Computed values

| compound | symmetry | case | experimental value | theory | remark | electron affinity χ [eV] |
|---|---|---|---|---|---|---|
| gallium telluride (GaTe) | - | free-standing 2D crystal | - | vdW-DF-cx | - | 3.76 |
| SnTiO4 | I41md | (110) surface, 9.5 Å film | - | rVV10 | - | 5.71 |
| rhombohedral GaAlPSb | R3m | (11-20) facet, 8.3 Å thick film | - | PBE+D3 | - | 4.06 |
| orthorhombic ordered W0.5Mo0.5O3 | Amm2 | free-standing 2D crystal, 1-layer-thick film | - | DFT-LDA | doubtful | 8.92 |
| CdZn4Se5 | I-4m2 | (100) surface, 8.1 Å film | - | GGA-PBEsol | - | 3.97 |
| monoclinic InCu3O2 | P2 | (100) facet, 4.6 Å thick film | - | GGA-PBE | - | 3.48 |
| beta-potassium bismuth sulfide | - | (11-20) facet, 6.2 Å thick film | - | GGA-PBE | - | 3.36 |
| trigonal Al3P2As | P3m1 | (11-20) facet, 3.9 Å thick film | - | PBE+D3 | - | 3.56 |
| platinum(II) sulfide (PtS) | - | film, in (101) orientation,, ca. 9 Å thick | - | HSE06@PBE | - | 4.93 |
| MgO | Fm-3m | (001) surface, 16.8 Å film | MgO (rocksalt, Fm-3m): electron affinity = 0.85 eV (300 K) | r²SCAN | - | 1.13 |
| Mg2SnSiN4 | I-4 | (100) surface, 4.7 Å film | - | GGA-PBEsol | - | 3.59 |
| rhombohedral RbYS2 | R-3m | (11-20) facet, 6.1 Å thick film | - | HSE06@PBE | - | 1.75 |